DFT results

We ran r²SCAN+rVV10 on a free-standing (110) film of 4 cation layers cut from rutile (P42/mnm) SnO2 (2×1 cell, with 2 NH3 taken up on each face per 43 Å² cell) (remark: not checked against measurements) and found that its mean bond length of NH2 bound to 2 cations (at the surface) is 2.18 Å, its mean Bader charge of NH2 bound to 2 cations (at the surface) is -0.50 e, its mean bond length of NH3 bound to 1 cation (at the surface) is 2.22 Å, its mean Bader charge of NH3 bound to 1 cation (at the surface) is 0.13 e, its mean bond length of O bound to 2 cations (at the surface) is 2.02 Å and its mean Bader charge of O bound to 2 cations (at the surface) is -1.28 e.